First-principles data

CdAlBiTe (space group Pmn21) by r2SCANh -> calculated direct band gap 0.92 eV, crystal density 5.94 g cm⁻³
Er$_2$Sc$_3$S$_6$(10$\bar{1}$) surface (space group C2/m) by DFT-r2SCAN -> specific surface energy 0.64 J/m^2
stannite-type CuZn$_2$GaSe$_4$ by DFT-HSE06 -> calculated direct band gap 1.86 eV
Ga$_2$BP$_3$O$_{12}$(10$\bar{1}$2) surface (space group P6$_3$/m) by DFT-r2SCAN -> specific surface energy 0.93 J/m^2
Pr$_2$N (space group P$\bar{3}$m1) by DFT-r2SCAN -> ΔH$_f$ -0.96 eV atom⁻¹
Cd$_3$MnTe$_4$ (space group I$\bar{4}$2m), temperature: 300, grain: 50 by Boltzmann equation in r2SCAN (remark: without scattering by spins) -> average κ$_L$ at 300 K (BTE, r2SCAN) 4.78 W/mK, 300 K lattice thermal conductivity (LTC) in the lowest-κ direction from r2SCAN Boltzmann transport calculations 4.61 W/mK, ratio of κ$_L$ in the most conductive direction to that in the least conductive at 300 K (Boltzmann transport, r²SCAN) 1.05, direction-averaged κ$_L$ (r2SCAN, 300 K, 50 nm grains) 1.5 W/mK
hexagonal zinc thioindate (space group P$\bar{3}$m1) by r2SCAN+rVV10 -> ΔH$_f$ -0.76 eV atom⁻¹
cadmium metavanadate (CdV$_2$O$_6$) (space group C2/m) by DFT-HSE06 -> calculated direct band gap 4.29 eV, crystal density 3.97 g cm⁻³, signed distance to the hull of all other phases (positive above) -16 meV per atom [experimental value: density 4280 kg/m³]
SrCaP$_2$ (space group P$\bar{6}$2m) by phonons at Γ and the response to a field (r2SCAN) -> static relative permittivity supplied to AMSET 11.4, effective polar-optical-phonon (POP) energy 34 meV
Si$_2$Te (space group Cmcm) by r2SCAN+D4 -> crystal density 3.91 g cm⁻³, signed distance to the hull of all other phases (positive above) 56 meV per atom, DOS at E$_F$ 0.07 per eV per atom
Al1 B2 Bi1 O6 (space group C2) by DFT-HSE06 -> minimum direct CB1–CB2 splitting near the CBM (HSE06, up to 5 eV) 1.47 eV
MgPtP (space group Pnma), no spin by r2SCAN+rVV10 -> volume 15.7 Å^3/atom
CsYZnTe$_3$ (space group Cmcm) by DD-r2SCANH with spin-orbit coupling -> calculated band gap 2.35 eV
Al$_4$SnSb$_2$Te (space group I$\bar{4}$2m) by DFT-HSE06 -> calculated band gap 1.62 eV
BaCo2P2 (space group I4/mmm) by r2SCAN+rVV10 -> bulk modulus K 93 GPa
NiTeO$_4$ (space group P2$_1$/c), temperature: 300, grain: 20, mass of: Te, mass: 72.6 by Boltzmann equation in the hybrid HSE06, with Te's mass set to 72.6 (remark: without scattering by spins) -> HSE06 Boltzmann-transport mean phonon thermal conductivity at 300 K with mass substitution on one element 18.96 W/mK, largest eigenvalue of the κ$_l$ tensor at 300 K (Peierls–Boltzmann equation, HSE06, mass of one species rescaled) 25.71 W/mK, lowest directional κ$_L$ at 300 K from the HSE06 phonon Boltzmann transport equation with one element's mass modified 15.32 W/mK, lattice thermal conductivity anisotropy ratio κ$_{max}$/κ$_{min}$ at 300 K (BTE, HSE06, one element's mass changed) 1.68, average isotopically pure lattice thermal conductivity at 300 K (BTE, HSE06, atomic mass of one element changed) 19.34 W/mK, lattice thermal conductivity along the a axis at 300 K from the Boltzmann transport equation using HSE06, with the mass of one element altered 15.61 W/mK